Calculated properties

Q: What does r2SCAN+rVV10//rev-vdW-DF2 give for CH2C(a) → CHC(a) + H(a) on the Mo(321) facet (remark: not checked against measurements)?
A: The ΔE of reaction with adsorbates at infinite separation is -0.80 eV.

Task: estimate the optB88-vdW//r2SCAN+rVV10 result for the reaction benzaldehyde → C7H5O* + H* (by C-H scission) on Cu (111), bare (0.88 nm² supercell) (remark: not checked against measurements).
Answer: reaction energy to the adsorbed products, relative to the separated reactants -0.05 eV

Q: What does r2SCAN+rVV10//rev-vdW-DF2 give for *AlH2(CH3) → *AlH(CH3) + *H on the Al/Sc-terminated Al3Sc(111) facet (remark: this method puts whole depositions too far uphill)?
A: The ΔE of reaction with adsorbates at infinite separation is -0.38 eV.

Task: estimate the RPBE//rev-vdW-DF2 result for the reaction cyclo[CH(CH2CH3)CH2CH2CH2CH2]* → cyclo[C(CH2CH3)CH2CH2CH2CH2]* + H* on Al/Co-terminated CoAl(110) (remark: not checked against measurements).
Answer: ΔE of reaction with adsorbates at infinite separation 0.67 eV